Simulation summary

With r2SCAN+rVV10, we obtain for AlMe3 adsorbed on α-quartz SiO2(0001) with 9.7 geminal silanols per nm² (not dissociated, surface concentration 0.70E14 cm-2) (remark: this method missed its lab check; counts from the monomer, though the vapour can be largely dimers) an adsorption energy (negative if bound) of -1.05 eV.

With rev-vdW-DF2//r2SCAN+rVV10, we obtain for isopropoxodimethylaluminium adsorbed on a full inhibitor layer of acetylacetone (enol) (bound by Hacac → C5H7O2* + ½ H2; 2.7 per nm²) on bare (110) face of tungsten (simulation cell cross-section 1.48 nm²) (remark: not checked against measurements) a molecular adsorption energy (negative if bound) of -0.50 eV.

With DFT-PBEsol, we obtain for the Σ11 (113) twin boundary in B20 CoSi (remark: not checked against measurements) a work of separation of 4.03 J/m².

Calculations on oxygen vacancy in amorphous In–Ga–Zn–O (In:Ga:Zn = 1:4:1) (independent structural model 4 with 174 atoms) with DD-PBE0 (remark: a learned potential made the glass; not checked against measurements) yield a transition level below conduction band (+2/0, between each charge's most stable site) of 0.74 eV.

With binary-encounter-Bethe (BEB) theory on Hartree-Fock orbitals with an ωB97M-V threshold, we obtain for gaseous SnF4(PMe3) (name: tetrafluoro(trimethylphosphine)tin) (remark: not checked against measurements) a total electron-impact ionization cross section at 100 eV of 16.7 Å², a total electron-impact ionization cross section at 200 eV of 14.3 Å², a total electron-impact ionization cross section at 500 eV of 8.92 Å² and a total electron-impact ionization cross section at 1000 eV of 5.54 Å².

With DFT-HSE06, we obtain for Pt on Ti's site in rutile TiO2 [P42/mnm] an emission width at 300 K (electron capture at charge +1) of 0.62 eV.

Calculations on the Si-terminated CoSi$_2$(111) surface with one Si atom at 1.5 Å depth replaced by Sc with r2SCAN+rVV10 on rescaled rev-vdW-DF2 geometries (remark: the same calculation in rev-vdW-DF2 missed its lab check on pure metals; the thin clean slab is slightly more stable with its upper planes slid) yield a substitution energy (Sc taken from solid Sc, Si returned to solid Si) of 0.53 eV and a segregation energy (from the like site 6.1 Å deep, negative if this site is favored) of -0.11 eV.

With PBEsol (partly with r2SCAN force constants) + T-matrix and Boltzmann transport, we obtain for F on Sb's site in zinc-blende GaSb [F-43m] (neutral, F relaxed off the site, like an interstitial beside a vacancy, 1e20 defects/cm³) (remark: the same calculation in r2SCAN missed its lab check; from a small supercell, whose images affect the defect strongly; the host's gap nearly or wholly closes in this functional; sensitive to a small gap between the defect's levels) a mean phonon-defect scattering rate from the force-constant change alone (0.5 THz) of 0.59 ns⁻¹, a mean phonon-defect scattering rate from the force-constant change alone (1 THz) of 44 ns⁻¹, a mean phonon-defect scattering rate from the force-constant change alone (1.5 THz) of 84 ns⁻¹, a mean phonon-defect scattering rate from the force-constant change alone (2 THz) of 99 ns⁻¹ and a mean phonon-defect scattering rate from the force-constant change alone (3 THz) of 110 ns⁻¹.

With HSE06 on r2SCAN geometries, we obtain for an H atom (neighbours Zn at 1.69 Å (which has 3 O), Zn at 2.06 Å (4 O); nearest O at 2.79 and 2.85 Å) at interstitial H (charge -1; as H on metal; nearest metals Zn at 1.7 Å, Zn at 2.1 Å, Ga at 2.5 Å, In at 3.2 Å and Zn at 3.4 Å) in amorphous phase of In-Ga-Zn-O with 1:3:2 cation stoichiometry (remark: such values missed their lab check, which had only other elements; a learned potential made the glass; usually not the lowest form at this charge) a quadrupole coupling C_Q of ²H of 0.051 MHz and a field-gradient asymmetry η of 0.15.

With ωB97M-V/SMD//B3LYP-D4, we obtain for the aqueous cleavage of the Si-N bond of Si(NH2)2F-NHSiH3 (a cluster model of silicon nitride) by HF (4 further explicit waters, etchant at 1 mol/L, an alternative to the lowest path found, associative path) (remark: this method missed its lab check; ωB97M-V's Si-N barriers are far below those from measured etch rates) a Gibbs energy barrier at 25 °C (largest rise from the reactants or any minimum reached first) of 72.0 kJ/mol.

Calculations on gaseous MnH(CO)5 (name: pentacarbonylhydridomanganese) with ωB97X-D3(BJ) yield a Hirshfeld charge on the Mn atom of -0.08 e, a Hirshfeld charge on the H atom of -0.05 e, a least positive Hirshfeld charge on one carbonyl ligand of 0.00 e and a most positive Hirshfeld charge on one carbonyl ligand of 0.03 e.

Calculations on pyrrole adsorbed on bare Mo(110) (1.12 nm² cell) with optB88-vdW//r2SCAN+rVV10 (remark: not checked against measurements) yield a molecular adsorption energy (negative if bound) of -2.12 eV.

With DLPNO-CCSD(T)/CBS//B3LYP-D4 plus ωB97M-V/SMD solvation, we obtain for Si(OH)F$_2$-H oxidation at the Si-H bond (oxidant: AcOOH, solvent: water) (with 3 extra water molecules treated explicitly, 1 mol L⁻¹ etchant, oxidation via a multistep mechanism) (remark: this method missed its lab check) a Gibbs energy of the fourth transition state relative to the separated reactants (H-O forms, Si-H breaks and O-O breaks, 25 °C) of 84.2 kJ/mol and a Gibbs energy of the product complex relative to the separated reactants (25 °C) of -443.3 kJ/mol.

Calculations on OH on O-terminated TiN(111), with a full O layer occupying the next N layer's sites (not dissociated, surface concentration 1.08E14 cm-2) with r2SCAN+rVV10 (remark: an idealized termination; a bond of the surface opens) yield a net Bader charge on the adsorbate of -0.53 e, a work function change on adsorption of -0.78 eV and a magnitude of the adsorbate's Hirshfeld spin moment of 0.00 μB.

With HSE06-D3(BJ) on r2SCAN+rVV10 geometries, we obtain for parallel-stacked bilayer WS$_2$ in AbA BcB registry (out-of-plane pressure of 1 GPa, stacking labeled bottom to top, anions in uppercase) (remark: not checked against measurements) an electrostatic potential step (vacuum above minus below) of -62.4 mV.

With harmonic transition-state theory on optB88-vdW//rev-vdW-DF2, we obtain for the reaction Hdmap* → dmap* + H* on Ni(111) (Hdmap: 1-dimethylamino-2-propanol, dmap: 1-dimethylamino-2-propoxide) (remark: the same calculation in rev-vdW-DF2 missed its lab check on barriers) a log10 of the forward rate constant in s⁻¹ (200 °C) of 6.7, a log10 of the forward rate constant in s⁻¹ (300 °C) of 7.7, a log10 of the forward rate constant in s⁻¹ (400 °C) of 8.3, a log10 of the backward rate constant in s⁻¹ (300 °C, per site at unit coverages) of 1.1 and a log10 of the reaction probability per collision from the gas (300 °C) of -0.1.